Computed values

Q: What does r²SCAN+rVV10 give for non-crystalline 68.5SiO<sub>2</sub>·22.8SrO·8.7K<sub>2</sub>O (remark: a learned potential made the glass)?
A: The harmonic heat capacity at 100 K is 0.284 J/(g K), the harmonic heat capacity at 150 K is 0.402 J/(g K), the harmonic heat capacity at 200 K is 0.495 J/(g K), the harmonic heat capacity at 250 K is 0.569 J/(g K), the harmonic heat capacity at 300 K is 0.630 J/(g K) and the harmonic heat capacity at 400 K is 0.721 J/(g K).

Q: What does r²SCAN+rVV10 give for non-crystalline Si<sub>0.67</sub>La<sub>0.33</sub>O<sub>0.937</sub>N<sub>0.599</sub> (remark: a learned potential made the glass)?
A: The harmonic heat capacity at 100 K is 0.182 J/(g K), the harmonic heat capacity at 150 K is 0.275 J/(g K), the harmonic heat capacity at 200 K is 0.352 J/(g K), the harmonic heat capacity at 250 K is 0.415 J/(g K), the harmonic heat capacity at 300 K is 0.467 J/(g K) and the harmonic heat capacity at 400 K is 0.543 J/(g K).

Task: estimate the r²SCAN+rVV10 result for amorphous Sn9Te74S17 (remark: a learned potential made the glass).
Answer: harmonic heat capacity at 500 K 0.223 J/(g K) and harmonic heat capacity at 600 K 0.224 J/(g K)

Task: estimate the r²SCAN+rVV10 result for amorphous Ge17Se55S28 (remark: a learned potential made the glass).
Answer: harmonic heat capacity at 100 K 0.241 J/(g K), harmonic heat capacity at 150 K 0.296 J/(g K), harmonic heat capacity at 200 K 0.326 J/(g K), harmonic heat capacity at 250 K 0.344 J/(g K), harmonic heat capacity at 300 K 0.356 J/(g K) and harmonic heat capacity at 400 K 0.368 J/(g K)

Q: What does r²SCAN+rVV10 give for non-crystalline Y<sub>0.37</sub>Si<sub>0.33</sub>Al<sub>0.3</sub>O<sub>1.317</sub>N<sub>0.232</sub> (remark: a learned potential made the glass)?
A: The harmonic heat capacity at 100 K is 0.210 J/(g K), the harmonic heat capacity at 150 K is 0.332 J/(g K), the harmonic heat capacity at 200 K is 0.431 J/(g K), the harmonic heat capacity at 250 K is 0.510 J/(g K), the harmonic heat capacity at 300 K is 0.573 J/(g K) and the harmonic heat capacity at 400 K is 0.661 J/(g K).

Q: What does r²SCAN+rVV10 give for non-crystalline Zr<sub>0.79</sub>La<sub>0.21</sub>O<sub>1.599</sub>N<sub>0.198</sub> (remark: a learned potential made the glass)?
A: The harmonic heat capacity at 100 K is 0.174 J/(g K), the harmonic heat capacity at 150 K is 0.265 J/(g K), the harmonic heat capacity at 200 K is 0.334 J/(g K), the harmonic heat capacity at 250 K is 0.384 J/(g K), the harmonic heat capacity at 300 K is 0.419 J/(g K) and the harmonic heat capacity at 400 K is 0.463 J/(g K).

Task: estimate the r²SCAN+rVV10 result for non-crystalline Ge<sub>24</sub>Sb<sub>43</sub>Te<sub>7</sub>Se<sub>26</sub> (remark: a learned potential made the glass).
Answer: harmonic heat capacity at 100 K 0.191 J/(g K), harmonic heat capacity at 150 K 0.220 J/(g K), harmonic heat capacity at 200 K 0.232 J/(g K), harmonic heat capacity at 250 K 0.239 J/(g K), harmonic heat capacity at 300 K 0.242 J/(g K) and harmonic heat capacity at 400 K 0.246 J/(g K)

Task: estimate the r2SCAN result for amorphous Cu57Y43 (remark: a learned potential made the glass).
Answer: harmonic heat capacity at 500 K 0.331 J/(g K) and harmonic heat capacity at 600 K 0.332 J/(g K)

Q: What does r2SCAN give for a-Ta<sub>50</sub>Al<sub>50</sub> (remark: a learned potential made the glass; some cells are partly ordered)?
A: The harmonic heat capacity at 500 K is 0.231 J/(g K) and the harmonic heat capacity at 600 K is 0.234 J/(g K).

Q: What does r²SCAN+rVV10 give for non-crystalline 75SiO<sub>2</sub>·25Y<sub>2</sub>O<sub>3</sub> (remark: a learned potential made the glass)?
A: The harmonic heat capacity at 100 K is 0.226 J/(g K), the harmonic heat capacity at 150 K is 0.344 J/(g K), the harmonic heat capacity at 200 K is 0.438 J/(g K), the harmonic heat capacity at 250 K is 0.512 J/(g K), the harmonic heat capacity at 300 K is 0.571 J/(g K) and the harmonic heat capacity at 400 K is 0.657 J/(g K).

Task: estimate the r2SCAN result for a-Fe<sub>83</sub>B<sub>17</sub> (remark: a learned potential made the glass).
Answer: harmonic heat capacity at 100 K 0.232 J/(g K), harmonic heat capacity at 150 K 0.331 J/(g K), harmonic heat capacity at 200 K 0.390 J/(g K), harmonic heat capacity at 250 K 0.426 J/(g K), harmonic heat capacity at 300 K 0.449 J/(g K) and harmonic heat capacity at 400 K 0.476 J/(g K)

Task: estimate the r²SCAN+rVV10 result for non-crystalline (In<sub>2</sub>O<sub>3</sub>)<sub>0.71</sub>(Ga<sub>2</sub>O<sub>3</sub>)<sub>0.29</sub> (remark: a learned potential made the glass).
Answer: harmonic heat capacity at 100 K 0.173 J/(g K), harmonic heat capacity at 150 K 0.251 J/(g K), harmonic heat capacity at 200 K 0.312 J/(g K), harmonic heat capacity at 250 K 0.356 J/(g K), harmonic heat capacity at 300 K 0.387 J/(g K) and harmonic heat capacity at 400 K 0.427 J/(g K)

Q: What does r2SCAN give for a-Fe<sub>79</sub>B<sub>13</sub>P<sub>8</sub> (remark: a learned potential made the glass)?
A: The harmonic heat capacity at 100 K is 0.240 J/(g K), the harmonic heat capacity at 150 K is 0.338 J/(g K), the harmonic heat capacity at 200 K is 0.396 J/(g K), the harmonic heat capacity at 250 K is 0.431 J/(g K), the harmonic heat capacity at 300 K is 0.453 J/(g K) and the harmonic heat capacity at 400 K is 0.478 J/(g K).

Task: estimate the r²SCAN+rVV10 result for non-crystalline Ga<sub>29</sub>Sb<sub>18</sub>Se<sub>29</sub>S<sub>24</sub> (remark: a learned potential made the glass).
Answer: harmonic heat capacity at 100 K 0.219 J/(g K), harmonic heat capacity at 150 K 0.270 J/(g K), harmonic heat capacity at 200 K 0.296 J/(g K), harmonic heat capacity at 250 K 0.311 J/(g K), harmonic heat capacity at 300 K 0.320 J/(g K) and harmonic heat capacity at 400 K 0.330 J/(g K)

Task: estimate the r²SCAN+rVV10 result for non-crystalline 44.9Ta<sub>2</sub>O<sub>5</sub>·55.1SiO<sub>2</sub> (remark: a learned potential made the glass).
Answer: harmonic heat capacity at 500 K 0.435 J/(g K) and harmonic heat capacity at 600 K 0.456 J/(g K)

Q: What does r²SCAN+rVV10 give for non-crystalline 42.9B<sub>2</sub>O<sub>3</sub>·57.1SiO<sub>2</sub> (remark: a learned potential made the glass)?
A: The harmonic heat capacity at 100 K is 0.311 J/(g K), the harmonic heat capacity at 150 K is 0.460 J/(g K), the harmonic heat capacity at 200 K is 0.592 J/(g K), the harmonic heat capacity at 250 K is 0.708 J/(g K), the harmonic heat capacity at 300 K is 0.810 J/(g K) and the harmonic heat capacity at 400 K is 0.975 J/(g K).

Task: estimate the r²SCAN+rVV10 result for amorphous Hf48Al25La16Ti11 oxide (remark: a learned potential made the glass).
Answer: harmonic heat capacity at 500 K 0.415 J/(g K) and harmonic heat capacity at 600 K 0.430 J/(g K)

Task: estimate the r²SCAN+rVV10 result for non-crystalline Sb<sub>5</sub>Te<sub>23</sub>Se<sub>72</sub> (remark: a learned potential made the glass).
Answer: harmonic heat capacity at 100 K 0.209 J/(g K), harmonic heat capacity at 150 K 0.237 J/(g K), harmonic heat capacity at 200 K 0.250 J/(g K), harmonic heat capacity at 250 K 0.257 J/(g K), harmonic heat capacity at 300 K 0.261 J/(g K) and harmonic heat capacity at 400 K 0.265 J/(g K)

Task: estimate the r²SCAN+rVV10 result for non-crystalline 74.2SiO<sub>2</sub>·15.7P<sub>2</sub>O<sub>5</sub>·10.1Al<sub>2</sub>O<sub>3</sub> (remark: a learned potential made the glass).
Answer: harmonic heat capacity at 500 K 0.966 J/(g K) and harmonic heat capacity at 600 K 1.03 J/(g K)

Q: What does r2SCAN give for amorphous Fe74B16Si10 (remark: a learned potential made the glass)?
A: The harmonic heat capacity at 100 K is 0.234 J/(g K), the harmonic heat capacity at 150 K is 0.339 J/(g K), the harmonic heat capacity at 200 K is 0.402 J/(g K), the harmonic heat capacity at 250 K is 0.442 J/(g K), the harmonic heat capacity at 300 K is 0.468 J/(g K) and the harmonic heat capacity at 400 K is 0.498 J/(g K).

Task: estimate the r²SCAN+rVV10 result for non-crystalline Ga<sub>20</sub>Ge<sub>25</sub>As<sub>6</sub>Se<sub>49</sub> (remark: a learned potential made the glass).
Answer: harmonic heat capacity at 500 K 0.325 J/(g K) and harmonic heat capacity at 600 K 0.327 J/(g K)

Q: What does r²SCAN+rVV10 give for non-crystalline Sn<sub>13</sub>Sb<sub>8</sub>Te<sub>79</sub> (remark: a learned potential made the glass)?
A: The harmonic heat capacity at 100 K is 0.171 J/(g K), the harmonic heat capacity at 150 K is 0.185 J/(g K), the harmonic heat capacity at 200 K is 0.190 J/(g K), the harmonic heat capacity at 250 K is 0.193 J/(g K), the harmonic heat capacity at 300 K is 0.194 J/(g K) and the harmonic heat capacity at 400 K is 0.196 J/(g K).

Task: estimate the r²SCAN+rVV10 result for non-crystalline 30.2Ga<sub>2</sub>O<sub>3</sub>·28.6Bi<sub>2</sub>O<sub>3</sub>·41.3TeO<sub>2</sub> (remark: a learned potential made the glass).
Answer: harmonic heat capacity at 100 K 0.162 J/(g K), harmonic heat capacity at 150 K 0.221 J/(g K), harmonic heat capacity at 200 K 0.265 J/(g K), harmonic heat capacity at 250 K 0.298 J/(g K), harmonic heat capacity at 300 K 0.322 J/(g K) and harmonic heat capacity at 400 K 0.352 J/(g K)

Q: What does r2SCAN give for a-Co<sub>67</sub>B<sub>33</sub> (remark: a learned potential made the glass)?
A: The harmonic heat capacity at 100 K is 0.217 J/(g K), the harmonic heat capacity at 150 K is 0.322 J/(g K), the harmonic heat capacity at 200 K is 0.392 J/(g K), the harmonic heat capacity at 250 K is 0.439 J/(g K), the harmonic heat capacity at 300 K is 0.472 J/(g K) and the harmonic heat capacity at 400 K is 0.512 J/(g K).